Computed values

## Hf3Te2 [I4/mmm, No. 139], scandium substitutional on hafnium (10-fold site), 1 of 15 replaced
BEEF-vdW results
ΔE_sub: 0.2 eV

## ScHf2Fe9 [R-3m], neutral Hf-on-Fe antisite (site 2 of 3), 36-atom cell, from the pure elements
r²SCAN results
defect formation energy: 0.9 eV

## Ga2SrZn(110) surface [Cmcm, No. 63], 8.5 Å thick
r2SCAN+D3(BJ) results
work function: 2.2 eV

## wolframite-type scandium tantalate [P2/c, No. 13], nickel substitutional on tantalum, 1 of 4 replaced
HLE16 results
remark: doubtful: the moment doesn't fit the electron count, so bands are partly filled on this k-mesh
total spin magnetic moment of the cell: 2.461 μB
maximum atom-resolved spin moment: 0.740 μB

## BiNbO4 [Cmc21]
MS2 results
computed bandgap energy: 2.5 eV
observed: BiNbO4 (phase not stated): band gap 2.6 eV

## Fe2P-type GePd2
HSE results
ΔHf: -0.7 eV/atom

## Ag2O2Pd(110) surface [C2/m, No. 12], 11.3 Å thick
r2SCAN+rVV10 results
EA: 5.2 eV

## Ge4Ni4Ti3Zr [P-43m, No. 215]
r²SCAN results
atomic volume: 15 Å³ per atom

## Hf5Zn3 [P4/mmm, No. 123]
GGA-PBEsol results
remark: without LO-TO splitting
ω_max(Γ): 178 cm⁻¹

## GaN2PZr4(11-20) surface [P-6m2, No. 187], 8.3 Å thick
DFT-LDA results
computed bandgap energy: 0.0 eV

## GeSiW [Amm2, No. 38]
r²SCAN results
ΔHf: 0.2 eV/atom

## WMoRuNi [Pmmm], neutral Ni-on-W antisite, 32-atom cell
GGA-PBEsol results
electronic density of states near the Fermi level (within about 0.4 eV): 0.730 states/eV per atom

## Ba2Li2S5Zr [C2/m, No. 12]
HISS+SOC results
computed bandgap energy: 2.3 eV

## NaBiHf2O6 [C2/m], neutral O vacancy (3-fold site), 30-atom cell, from the pure elements
SevenNet-0 (machine-learned potential) results
defect formation energy: 4.8 eV

## Mg4Ag3Ge [R-3m], (11-20) surface, 11.6 Å film
HSE12s results
computed bandgap energy: 0.0 eV

## BaAuNiF6 [C2]
GGA-PBEsol results
net magnetization: 0.1 μB/atom

## AsFrSn(10-10) surface [P63mc, No. 186], 14.6 Å thick
HSE results
computed bandgap energy: 0.0 eV

## Cr3V2W [Cmmm, No. 65]
GGA-PBEsol results
electronic density of states near the Fermi level (within about 0.2 eV): 0.590 states/eV per atom
VRH shear modulus G: 103.7 GPa
modulus of elasticity (Hill average): 274.7 GPa
Poisson's ratio νH in the Hill approximation: 0.324
longitudinal acoustic velocity (polycrystalline average): 6.378 km s⁻¹
polycrystalline transverse sound velocity: 3.254 km s⁻¹

## Ca2Al3 [Fdd2], (100) surface, 5.1 Å film
r2SCAN+D4 results
surface energy: 0.9 J/m^2

## LaZnAl [C2/m], (110) surface, 11.8 Å film
HSE results
computed bandgap energy: 0.0 eV

## GeVZr(001) surface [I4/mmm, No. 139], 14.4 Å thick
GGA-PBEsol results
surface energy: 1.9 J/m^2

## Ir3Sn7 [Im-3m, No. 229], iron substitutional on iridium, 1 of 12 replaced
GGA-PBEsol results
electronic density of states near the Fermi level (within about 0.4 eV): 0.263 states/eV per atom

## BiF4Li(001) surface [I41/a, No. 88], 8.4 Å thick
r²SCAN results
surface energy: 0.6 J/m^2

## GeLaTi(100) surface [P4/nmm, No. 129], 8.2 Å thick
GGA-PBEsol results
net magnetization: 0.2 μB/atom

## As3MgRh4Sr2 [C222, No. 21], tin substitutional on arsenic (4-fold site), 1 of 9 replaced
DFT-LDA results
electronic density of states near the Fermi level (within about 0.4 eV): 0.499 states/eV per atom

## CoNi2Pt(100) surface [I-4m2, No. 119], 5.4 Å thick
HSE results
computed bandgap energy: 0.0 eV

## Hf5S3Se7 [P3m1, No. 156], iodine substitutional on sulfur (site 1 of 3), 1 of 9 replaced
r2SCAN+D3(BJ) results
lattice parameter a: 3.711 Å
length of lattice vector c: 30.90 Å
average bond length at the dopant site (3 nearest neighbors): 2.984 Å
ΔV/V (per-atom volumes): 1.609 %

## Al2HfZn [P4/mmm, No. 123], cadmium substitutional on zinc, 1 of 8 replaced
HSE results
electronic density of states near the Fermi level (within about 0.4 eV): 0.213 states/eV per atom

## CrMnRuSb [F-43m, No. 216], neutral manganese vacancy, 32-atom supercell
HSE results
electronic density of states near the Fermi level (within about 0.4 eV): 0.197 states/eV per atom
spin polarization around the Fermi energy: 54.59 %
total spin magnetic moment of the cell: 57.49 μB
maximum atom-resolved spin moment: 4.327 μB

## chalcopyrite-type zinc tin antimonide, manganese substitutional on tin, Mn doping level: 10%
PBEsol+DMFT results
long-time d-shell moment in the paramagnet (maximum over sites): 4.613 μB
instantaneous d-shell moment (maximum over sites): 4.663 μB

## Al4Si(100) surface [I4/m, No. 87], 12.5 Å thick
DFT-LDA results
electronic density of states near the Fermi level (within about 0.2 eV): 0.397 states/eV per atom

## Ba3FeSb2O6 [P-3m1], (10-10) surface, 5.0 Å film
GGA-PBEsol results
remark: not the ground state
surface energy: 0.7 J/m^2